Computed values

| Crystal | Symmetry | Case | Functional | Remark | E_vac − E_F [eV] | expt. |
|---|---|---|---|---|---|---|
| (100) ε-copper(I) antimonide surface | Pmmn, no. 59 | 6.4-Å-thick slab | GGA-PBE | - | 4.49 | - |
| W2MoSi6 (tungsten molybdenum silicide) | C222, no. 21 | (001) surface plane, 13.2-Å-thick slab | LDA | - | 4.53 | - |
| NbMoS4 (niobium molybdenum sulfide) | C2/m, no. 12 | two-dimensional crystal, 2 ML | PBE+D3(BJ) | - | 6.02 | - |
| PdNiSi (palladium nickel silicide) | P-62m, no. 189 | (10-10) surface plane, 15.8-Å-thick slab | GGA-PBEsol | - | 4.81 | - |
| NiCuAl3 | P3m1 | (11-20) surface, 8.1 Å film | GGA-PBE | - | 4.63 | - |
| PdPb2 | I4/mcm | (101) surface, 4.5 Å film | GGA-PBE | - | 4.02 | - |
| (11-20) θ-tantalum(III) nitride surface | - | 7.3-Å-thick slab | GGA-PBEsol | - | 4.49 | TaN (phase not stated): work function 4.3 eV (film, approximate, gate metal) |
| Sb2SeTe2 | - | Br_{Se} defect in a sheet, with 25% bromine and +0.75% equibiaxial strain in the sheet plane | revPBE | doubtful | 4.37 | - |
| (10-11) tetratin triphosphide surface | R-3m, no. 166 | 6.9-Å-thick slab | GGA-PBE | - | 4.42 | - |
| Zr3Ga2 intermetallic | P4/mbm, no. 127 | (100) surface plane, 7.3-Å-thick slab | r²SCAN | - | 3.77 | - |
| RuP | Pnma | (100) surface, 11.0 Å film | GGA-PBE | - | 4.78 | - |
| Li2PdIn intermetallic | F-43m, no. 216 | (110) surface plane, 8.9-Å-thick slab | PW91 | - | 3.96 | - |
| CoPd intermetallic | P-3m1, no. 164 | (10-10) surface plane, 9.1-Å-thick slab | PBE+rVV10L | - | 5.05 | - |
| TaWN2 (tantalum tungsten nitride) | Imm2, no. 44 | (100) surface plane, 5.8-Å-thick slab | GGA-PBE | - | 4.48 | - |
| HfTa2Si6 (hafnium tantalum silicide) | C222, no. 21 | (001) surface plane, 13.3-Å-thick slab | GGA-PBE | - | 4.15 | - |
| rock-salt PbSe | Fm-3m | (110) surface, 6.6 Å film | GGA-PBEsol | - | 4.47 | - |